Crystal & Functional & Remark & Valence offset (film less substrate) [eV] & Conduction offset (film less substrate) [eV] \\
\hline
Fm-3m Li2O(111) on Fm-3m Na2Te(111) & r2SCAN+rVV10 with HSE06 band edges & - & -1.20 & 2.75 \\
Pm-3m SrTiO3(110) on Ia-3 Y2O3(110) & r2SCAN+rVV10 with HSE06 band edges & - & 0.170 & -2.17 \\
zircon-type HfSiO$_4$(101) on a cubic GaN(110) substrate & r2SCAN+rVV10 with HSE06 band edges & - & -2.30 & 1.99 \\
cubic NaBr(100) on a rhombohedral RbHoSe$_2$(0001) substrate, fit 2 & r2SCAN+rVV10 with HSE06 band edges & 4f levels left out & -4.70 & -1.92 \\
Fm-3m LiF(100) on P4/nmm BiOBr(001), fit 2 & r2SCAN+rVV10 with HSE06 band edges & - & -1.84 & 7.22 \\
rock-salt NaI(100) on a cubic PbTe(100) substrate & r2SCAN+rVV10 with HSE06 band edges & - & -1.77 & 2.31 \\
cubic NaCl(100) on a monoclinic PbTi$_3$O$_7$(001) substrate & r2SCAN+rVV10 with HSE06 band edges & - & -1.01 & 2.38 \\
tetragonal ZnF$_2$(100) on a tetragonal SnO$_2$(100) substrate, fit 2 & r2SCAN+rVV10 with HSE06 band edges & - & -1.14 & 2.16 \\
rock-salt KF(100) on a tetragonal HfO$_2$(001) substrate & r2SCAN+rVV10 with HSE06 band edges & - & -0.175 & 1.92 \\
cubic KCl(100) on a TiO$_2$(100) (P4$_2$/mnm) substrate & r2SCAN+rVV10 with HSE06 band edges & - & 0.416 & 3.63 \\
cubic AgBr(100) on a cubic SrTiO$_3$(100) substrate & r2SCAN+rVV10 with HSE06 band edges & - & 0.967 & -0.424 \\
trigonal SiO$_2$(10$\bar{1}$0) on a cubic ZrO$_2$(110) substrate & r2SCAN+rVV10 with HSE06 band edges & - & -0.0848 & 2.78 \\